At the DFT-HSE06 level, a neutral Cl-on-N antisite in Li6NCl3 [P-3m1] (40-atom cell) (remark: doubtful: a hybrid seldom loses a moment, so this one has probably kept a false state from its start) shows a theoretical widest gap in the density of states around E_F of 3.354 eV, a theoretical gap between the highest occupied and lowest unoccupied levels of 0.000 eV, a cell spin magnetic moment of 0.000 μB and a highest spin moment of any atom of 0.000 μB.
According to DFT-HSE06, Si4CGe3 [C2] has a theoretical widest gap in the density of states around E_F of 0.979 eV and a theoretical gap between the highest occupied and lowest unoccupied levels of 0.979 eV.